Computed values

We ran optB88-vdW on TiSSe (space group I212121) and found that its average volume per atom is 26.5 Å³/atom. We ran mTASK on molybdenum(IV) selenide (space group P-6m2, no. 187) (at 1 GPa) and found that its strong-absorption onset (α = 10 μm⁻¹) is 1.929 eV, its optical reflectivity at a wavelength of 589 nm is 36.08 %, its refractive index at 589 nm is 3.906, its k (589 nm) is 0.611, its refractive index at 193 nm is 1.799 and its k (193 nm) is 2.231. Experiment gives MoSe2 (2H, P63/mmc) at ambient pressure a refractive index of 4.93 (at 590 nm, Kramers-Kronig reflectivity). When InAlTe2 (space group R3m) is calculated with RPA@r²SCAN, the E_f is -0.43 eV atom⁻¹. We ran DFT (PBEsol) on WRu6 (space group Immm) and found that its mean density of states in a window of roughly ±0.2 eV centred on EF is 0.974 states/eV per atom.